orthorhombic TiZrW2N4 (Amm2) | PET-OMAD-S (machine-learned potential) | formation enthalpy: -1.2 eV/atom
tetragonal Cd3Hg2SeTe4 (I-4m2) | r²SCAN | formation enthalpy: -0.4 eV/atom
orthorhombic Co5Si (Cmmm) | GGA-PBEsol | formation enthalpy: -0.2 eV/atom
ZnHgSe2 (P3m1) | HSE | formation enthalpy: -0.6 eV/atom
tetragonal FeGa2Se4 (I-4) | PET-OMat-S (machine-learned potential) | formation enthalpy: -0.4 eV/atom
tetragonal Sc2VZnN (P4/mmm) | HSE (remark: doubtful: it includes the strain energy of another functional's geometry) | formation enthalpy: -1.0 eV/atom
spinel CdGa2O4 (Fd-3m) | r2SCAN+rVV10 | formation enthalpy: -1.9 eV/atom; vs measured: formation enthalpy -1355 kJ/mol (298 K)
Pb4SSe3 (R-3m) | GGA-PBEsol | formation enthalpy: -0.5 eV/atom
rhombohedral Y2CuTe (R3m) | rev-vdW-DF2 | formation enthalpy: -0.8 eV/atom
rhombohedral SrNiCu2 (R-3m) | SCAN | formation enthalpy: -0.1 eV/atom
TeSe3O12 (P2) | MACE-MPA-0 (machine-learned potential) | formation enthalpy: -0.5 eV/atom
orthorhombic RuCu2 (Immm) | HSE (remark: doubtful: it includes the strain energy of another functional's geometry) | formation enthalpy: 0.4 eV/atom
tetragonal CaLa2Zn3 (P4/mmm) | HSE | formation enthalpy: -0.3 eV/atom
tetragonal CaPdRhP2 (I-4m2) | PET-OMat-S (machine-learned potential) | formation enthalpy: -0.9 eV/atom
Ni3Ag2Bi (P-6m2) | GGA-PBEsol | formation enthalpy: 0.2 eV/atom
orthorhombic Al3NP2 (Imm2) | GGA-PBEsol | formation enthalpy: -0.7 eV/atom
PbSn2ZnSeS3 (Cm) | GGA-PBEsol | formation enthalpy: -0.5 eV/atom
tetragonal V2Ru3Zn (P4/mmm) | GGA-PBEsol | formation enthalpy: -0.3 eV/atom
Cd2HgZnTe4 (Amm2) | HSE (remark: doubtful: it includes the strain energy of another functional's geometry) | formation enthalpy: -0.5 eV/atom
MgPdZn (Amm2) | PET-MAD-S 1.6 (machine-learned potential) | formation enthalpy: -0.5 eV/atom
triclinic BeAg2GeTe3Se (P1) | PET-OMAD-S (machine-learned potential) | formation enthalpy: -0.1 eV/atom
monoclinic Ga3Al2N4As (Cm) | HSE (remark: doubtful: it includes the strain energy of another functional's geometry) | formation enthalpy: -0.7 eV/atom
TiZn2Ga (P4/mmm) | vdW-DF2 | formation enthalpy: -0.2 eV/atom
tetragonal Cu2As (P4/nmm) | DFT-LDA | formation enthalpy: 0.0 eV/atom
trigonal RhCu2 (P-3m1) | PET-MAD-S 1.6 (machine-learned potential) | formation enthalpy: 0.0 eV/atom
MgGaAlSeSTe2 (P1) | r²SCAN | formation enthalpy: -0.9 eV/atom
monoclinic MgCd5S4Te2 (Cm) | SevenNet-0 (machine-learned potential) | formation enthalpy: -0.7 eV/atom
cubic MnRhPtGa (F-43m) | r²SCAN | formation enthalpy: -0.7 eV/atom
tetragonal Mg2Sc2Ir4B (I4/mmm) | GGA-PBEsol | formation enthalpy: -0.6 eV/atom
tetragonal Ag3BiS4 (I-42m) | rev-vdW-DF2 | formation enthalpy: -0.1 eV/atom
tetragonal HfSc3Ti4P4 (I4mm) | r2SCAN+SOC | formation enthalpy: -1.2 eV/atom
InGa2AlAs4 (Amm2) | PET-MAD-S 1.6 (machine-learned potential) | formation enthalpy: -0.5 eV/atom